{"formula": "alpha-Ti", "sg": "P6₃/mmc", "xc": "rev-vdW-DF2", "nearest-neighbor Ti-Ti distance [Å]": 2.856}